First-principles data

Crystal & Space group & System & Theory & Remark & Result & observed \\
\hline
monoclinic Cs$_2$RbHf$_3$Ge$_3$SbO$_{16}$ & Cc, No. 9 & (001) surface & r2SCAN meta-GGA & may be polar & surface energy γ 0.86 J/m^2 & - \\
beta-SiC & - & temperature: 300 & r2SCAN meta-GGA & - & LTC in the direction of easiest heat flow at 300 K from the phonon Boltzmann equation at the r2SCAN level 491.76 W/(m·K); κ$_L$ (avg., isotopically pure, 300 K, r2SCAN-BTE) 572.00 W/(m·K); four-phonon (4ph) share of scattering among the phonons responsible for heat transport at 300 K from the Peierls–Boltzmann equation in r2SCAN 1.3 %; phonon mean free path at which the normalized cumulative κ$_L$ reaches 0.5 (BTE with r2SCAN, T = 300 K) 516.5 nm; κ$_{ph}$,a (300 K, r2SCAN BTE) 491.76 W/(m·K); κ$_L$ along b at 300 K (r2SCAN, phonon BTE) 491.76 W/(m·K) & thermal conductivity 490 W/(m K) (β (3C), single crystal, 300 K) \\
tetragonal TiOsIr$_2$ & P4/mmm, No. 123 & (111) surface & r2SCAN meta-GGA & - & surface energy γ 2.60 J/m^2 & - \\
tetragonal Mn$_2$FeAg$_2$ & P4/nmm, No. 129 & - & GGA-PBEsol & - & phonon-limited resistivity along the most conductive direction at 300 K 57.39 μΩ cm; magnitude of the mean phonon-limited current spin polarization 0.00 %; phonon-limited current spin polarization P, maximized over direction 0.00 % & - \\
triclinic Ba$_4$LuYGa$_2$O$_{10}$ & P$\bar{1}$, No. 2 & (10$\bar{1}$) surface & r2SCAN meta-GGA & - & surface energy γ 1.16 J/m^2 & - \\
trigonal SnGeSi$_4$ & P$\bar{3}$m1, No. 164 & - & Slack's formula on r2SCAN's elastic constants & - & phonon thermal conductivity at T = 300 K (Slack model) 14.4 W/(m·K) & - \\
rhombohedral Ca$_3$Ta$_4$O$_{12}$F$_2$ & R$\bar{3}$m, No. 166 & - & r2SCAN meta-GGA & - & bulk modulus B$_0$ 144 GPa & - \\
rhombohedral LaAgTi$_2$O$_6$ & R32, No. 155 & (01$\bar{1}$5) surface & r2SCAN meta-GGA & - & surface energy γ 0.94 J/m^2 & - \\
pilsenite (Bi$_4$Te$_3$) & - & - & rev-vdW-DF2 & - & calculated bandgap energy 0.00 eV & - \\
hexagonal Bi$_2$S$_3$ & P6$_3$mc, No. 186 & - & r2SCAN+rVV10 & - & net spin moment 0.00 μ_B/atom & - \\
tetragonal Li$_2$CuVS$_4$ & P$\bar{4}$2m, No. 111 & - & r2SCAN meta-GGA & - & calculated smallest direct band-gap energy E$_g$,dir 1.73 eV & - \\
orthorhombic Sb$_2$O$_3$F$_3$ & Amm2, No. 38 & - & r2SCAN+rVV10, from the Fermi surface & - & direction-averaged plasma frequency 2.91 eV & - \\